Task: estimate the DFT (PBEsol) result for the (10-10) surface of Hf2TiC3 (space group P-3m1) (5.5 Å film).
Answer: average nearest-neighbour interatomic distance 2.070 Å, extent of the slab's atomic coordinates along the surface normal 4.175 Å and shortest nearest-neighbor distance 1.988 Å

Task: estimate the DFT (PBEsol) result for a (0001)-oriented film of antimony (about 15 Å thick, with Bi for the outermost Sb).
Answer: average nearest-neighbour interatomic distance 2.941 Å, vertical height h between the lowest and highest atoms 12.76 Å and substituent–host nearest-neighbor distance in the film 2.967 Å

Q: What does DFT (PBE) give for Al1 As1 B1 Sb1(11-20) (space group R3m, no. 160) (3.9 Å film)?
A: The average nearest-neighbour interatomic distance is 2.173 Å, the extent of the slab's atomic coordinates along the surface normal is 2.592 Å and the shortest nearest-neighbor distance is 2.034 Å.

Q: What does rVV10 give for a sheet of PbCdTe2 (space group P63mc) (3 layers)?
A: The average nearest-neighbour interatomic distance is 2.930 Å, the vertical height h between the lowest and highest atoms is 22.72 Å and the average spacing between neighboring layers is 8.498 Å.

Q: What does DFT (PBEsol) give for the (11-20) surface of InGaAlN3 (space group P3m1) (4.9 Å film)?
A: The average nearest-neighbour interatomic distance is 1.888 Å, the extent of the slab's atomic coordinates along the surface normal is 3.667 Å and the shortest nearest-neighbor distance is 1.808 Å.

Task: estimate the DFT (PBEsol) result for wolframite-type magnesium tungstate(001) (space group P2/c, no. 13) (4.9 Å film).
Answer: average nearest-neighbour interatomic distance 1.811 Å, extent of the slab's atomic coordinates along the surface normal 4.198 Å and shortest nearest-neighbor distance 1.777 Å

Task: estimate the PBE+D3(BJ) result for a 2D slab of In2 S1 Se1 (space group P3m1, no. 156) (4 layers).
Answer: average nearest-neighbour interatomic distance 2.598 Å, vertical height h between the lowest and highest atoms 29.81 Å and average spacing between neighboring layers 8.180 Å

Task: estimate the DFT (PBEsol) result for a (101)-oriented film of As2 Ba1 Zn2 (about 8 Å thick (on the ordered crystal's own axes), with P for the outermost As).
Answer: average nearest-neighbour interatomic distance 2.573 Å, vertical height h between the lowest and highest atoms 6.448 Å and substituent–host nearest-neighbor distance in the film 2.340 Å

Q: What does DFT (PBEsol) give for Al2 As5 In3(100) (space group Imm2, no. 44) (6.3 Å film)?
A: The average nearest-neighbour interatomic distance is 2.521 Å, the extent of the slab's atomic coordinates along the surface normal is 4.877 Å and the shortest nearest-neighbor distance is 2.432 Å.

Task: estimate the DFT (PBEsol) result for a 2D slab of Br3 C4 I1 Y4.
Answer: average nearest-neighbour interatomic distance 2.183 Å, vertical height h between the lowest and highest atoms 6.831 Å, unit-cell edge length a 3.755 Å, b-axis lattice constant 6.964 Å, mean interatomic distance between iodine and its 3 nearest neighbouring atoms 3.097 Å and mean interatomic distance between bromine and its 3 nearest neighbouring atoms 2.908 Å

Task: estimate the DFT-LDA result for a (110) film of AlRu (about 8 Å thick, with Zr for the outermost Al).
Answer: average nearest-neighbour interatomic distance 2.560 Å, vertical height h between the lowest and highest atoms 6.718 Å and substituent–host nearest-neighbor distance in the film 2.570 Å

Task: estimate the DFT (PBEsol) result for the (010) surface of PtPd3Ni2Si3 (space group Amm2) (5.3 Å film).
Answer: average nearest-neighbour interatomic distance 2.311 Å, extent of the slab's atomic coordinates along the surface normal 4.118 Å and shortest nearest-neighbor distance 2.243 Å